Calculated properties

Hf(CH3NCH2)(N(CH3)2) adsorbed on Si-terminated HfSi(210) (axes b < c < a) was studied in rev-vdW-DF2, where its smallest bond length between Hf of the adsorbate and Si of the surface equals 2.58 angstrom, its minimum Hf(ads)-Hf(surf) bond distance equals 3.18 angstrom, its smallest bond length between N of the adsorbate and Hf of the surface equals 2.23 angstrom, its longest Hf-C bond length in the adsorbate equals 2.68 angstrom, its longest Hf-N bond length in the adsorbate equals 2.23 angstrom and its d_C–N of the adsorbed species equals 1.47 angstrom.